PBEsol run on (110)-oriented tetragonal MgYAu2 surface [No. 123], 7.2 Å film finished: E_surf = 0.96 J m-2
LDA run on MoNiB2 [P21/m] (remark: doubtful: it includes the strain energy of another functional's geometry) finished: formation energy per atom = -0.42 eV atom⁻¹